## ScMgPd6 [P4/mmm, no. 123]
DFT (PBEsol) results
N(E) within ~0.2 eV of EF: 0.948 states/eV per atom
polycrystalline shear modulus in the Voigt-Reuss-Hill approximation: 58.52 GPa
isotropic Young's modulus in the Voigt–Reuss–Hill (VRH) scheme: 156.3 GPa
C11: 203.7 GPa
C12: 135.5 GPa
C13: 137.2 GPa

## YCu3Ge [P4mm, no. 99]
DFT (r2SCAN) results
N(E) within ~0.2 eV of EF: 0.445 states/eV per atom
isotropically averaged Drude plasma energy: 5.625 eV
basal-plane Drude plasma energy ħω_p: 5.307 eV
ωp ∥ c: 6.213 eV
(ρλ)_avg over directions: 11.20 10⁻¹⁶ Ω m²
basal-plane resistivity scaling figure of merit (ρ0λ): 11.55 10⁻¹⁶ Ω m²

## CoPtNiAl3 [P4mm, no. 99]
AM05 results
N(E) within ~0.2 eV of EF: 0.484 states/eV per atom

## PbSi3 [P-6m2, no. 187]
hybrid DFT (HSE06) results
N(E) within ~0.2 eV of EF: 0.123 states/eV per atom

## Ir2CoNi [I-4m2, no. 119]
BEEF-vdW results
N(E) within ~0.2 eV of EF: 1.358 states/eV per atom
mean carrier speed at the Fermi energy: 3.004 10⁵ m/s

## Sr2CaAu [Amm2, no. 38]
MS-B86bl results
N(E) within ~0.2 eV of EF: 0.688 states/eV per atom
mean carrier speed at the Fermi energy: 3.752 10⁵ m/s

## HfPtNiSi2 [I-4m2, no. 119]
HSE12 results
N(E) within ~0.2 eV of EF: 0.406 states/eV per atom

## V2Ag3Zn [P4/mmm, no. 123], at the lattice parameters of V2Pt3Zn
DFT (PBEsol) results
N(E) within ~0.2 eV of EF: 0.934 states/eV per atom
isotropically averaged Drude plasma energy: 5.462 eV
basal-plane Drude plasma energy ħω_p: 6.141 eV
ωp ∥ c: 3.753 eV
(ρλ)_avg over directions: 7.611 10⁻¹⁶ Ω m²
basal-plane resistivity scaling figure of merit (ρ0λ): 5.898 10⁻¹⁶ Ω m²

## Zn3GaAl [P63mc, no. 186]
DFT (PBEsol) results
remark: doubtful: the k-mesh, or the interpolation on it, may be too coarse
N(E) within ~0.2 eV of EF: 0.221 states/eV per atom

## SrZn2Y [Fm-3m, no. 225]
DFT (r2SCAN) results
N(E) within ~0.2 eV of EF: 0.651 states/eV per atom
mean carrier speed at the Fermi energy: 4.867 10⁵ m/s
isotropically averaged Drude plasma energy: 4.620 eV
(ρλ)_avg over directions: 13.70 10⁻¹⁶ Ω m²

## YNiNS [R-3m]
r²SCAN+D3(BJ) results
N(E) within ~0.2 eV of EF: 0.524 states/eV per atom

## TaW3 [P4/mmm, no. 123]
HISS results
N(E) within ~0.2 eV of EF: 0.267 states/eV per atom
mean carrier speed at the Fermi energy: 8.500 10⁵ m/s

## AuInSn [P2/m, no. 10]
r²SCAN+SOC results
N(E) within ~0.2 eV of EF: 0.354 states/eV per atom

## MgZnIn [F-43m, no. 216]
MS2 results
N(E) within ~0.2 eV of EF: 0.328 states/eV per atom
mean carrier speed at the Fermi energy: 10.93 10⁵ m/s

## NbRu3Si4 [R3, no. 146]
HISS results
N(E) within ~0.2 eV of EF: 0.421 states/eV per atom

## Cu7In [Fm-3m, no. 225]
vdW-DF-C09 results
N(E) within ~0.2 eV of EF: 0.234 states/eV per atom

## Cu3Au-type Pt3In, (111) biaxial strain, ε = +0.8%
r²SCAN+D3(BJ) results
N(E) within ~0.2 eV of EF: 0.708 states/eV per atom
mean carrier speed at the Fermi energy: 4.237 10⁵ m/s
strain energy per atom: 2.217 meV atom⁻¹
mean in-plane normal stress in the tension-positive convention: 2.713 GPa

## ordered NbSe0.75S0.25 [P-6m2, no. 187], at 5 gigapascals
DFT (r2SCAN) results
remark: doubtful: the average over energy may be far from the value at the Fermi level itself, and can even change the other way
N(E) within ~0.2 eV of EF: 0.484 states/eV per atom

## CdLaPt2Al2 [P-3m1, no. 164]
hybrid DFT (HSE06) results
N(E) within ~0.2 eV of EF: 0.353 states/eV per atom

## Hf4CuGaC2 [P-6m2, no. 187]
DFT (r2SCAN) results
N(E) within ~0.2 eV of EF: 0.466 states/eV per atom

## YAu2Ge2 [I4/mmm, no. 139], at 3 gigapascals
TM results
N(E) within ~0.2 eV of EF: 0.235 states/eV per atom

## AgGa [R-3m, no. 166]
DFT (r2SCAN) results
N(E) within ~0.2 eV of EF: 0.328 states/eV per atom
mean carrier speed at the Fermi energy: 11.40 10⁵ m/s
isotropically averaged Drude plasma energy: 9.385 eV
basal-plane Drude plasma energy ħω_p: 10.06 eV
ωp ∥ c: 7.861 eV
(ρλ)_avg over directions: 7.551 10⁻¹⁶ Ω m²

## A15 trivanadium silicide [Pm-3n, no. 223], +1.6% uniaxial deformation along [111], cell otherwise fixed
rMS-RPBEl results
N(E) within ~0.2 eV of EF: 1.402 states/eV per atom
strain energy per atom: 0.148 meV atom⁻¹
σ_uniaxial (tensile > 0): 2.526 GPa

## Cu3Ge [Pm-3m]
hybrid DFT (HSE06) results
remark: doubtful: the k-mesh, or the interpolation on it, may be too coarse
N(E) within ~0.2 eV of EF: 0.237 states/eV per atom
mean carrier speed at the Fermi energy: 12.83 10⁵ m/s